First-principles data

AuAsTe [C2/m], (001) slab, 6.6 Å film; mTASK; calculated E_g (direct): 1.648 eV
Ba2AuO2I [R-3m], (11-20) surface, 4.3 Å film; BEEF-vdW; ionization energy: 3.97 eV
Ti4CoAl3 [Cm]; LDA; average DOS within approximately ±0.4 eV of the Fermi level: 1.002 states/eV per atom
Ti2Fe3As2 [R3m], Y at the Ti position (YTi) (13-fold site), 25% Y; PBEsol (remark: doubtful: this method may have relaxed the cell to another structure than the given one); cell spin magnetic moment: 0.291 μB; highest spin moment of any atom: 0.232 μB
Cd4OSe3 [Pmn21]; r2SCAN; hole effective mass (harmonic mean over directions): 0.246 m_e
Sc6Ru5Sn [Immm], (001) slab, 20.3 Å film; HSE06; work function Φ: 3.89 eV
BaTa2O6 [C2/m], (010) surface, 7.8 Å film; r2SCAN+D3(BJ)-ATM; calculated E_g (direct): 4.241 eV; vs measured: bulk BaTa2O6 (tetragonal, P4/mbm): band gap 3.8 eV
AuNiSb [F-43m]; PBEsol+DMFT; maximum dynamically screened moment of a d shell in the paramagnetic state: 0.080 μB; largest instantaneous d-shell magnetic moment: 0.961 μB; quasiparticle mass renormalisation: 1.257
ScO2 [C2/m], (010) slab, 8.4 Å film; PBEsol; surface energy γ: 1.47 J m⁻²
Ta4Nb3 [R-3m], (0001) slab, 19.8 Å film; PBEsol; work function Φ: 4.05 eV
CoCrAs2 [Pmn21], (100) slab, 5.2 Å film; rMS-RPBEl; net spin moment: 0.98 μB per atom
fergusonite GdTaO4 [C2/c], Pb at the Ta position (PbTa), 1 in 4; SevenNet-l3i5 (machine-learned potential); substitutional energy: 8.75 eV